| formula | symmetry | case | method | remark | result | measured |
|---|---|---|---|---|---|---|
| LiVI3 | P63/mmc, No. 194 | - | HSE | not the ground state | theoretical band gap 2.5 eV | - |
| Ti3Sn | Pmmn | - | GGA-PBEsol | - | volume 17 Å³/atom | - |
| SrAl | Pm-3m | - | r²SCAN | - | density 3.093 g/cm³; mean distance to the nearest neighbour 3.419 Å; lattice constant a 3.948 Å; mean distance from the Al site to its 8 nearest neighbours 3.419 Å | SrAl (phase not stated): density 2.782 g/cm³ (X-ray density) |
| YAlN2 | P3m1, No. 156 | uniaxially strained by +3% along [1-100] | LDA | - | volume 14 Å³/atom | - |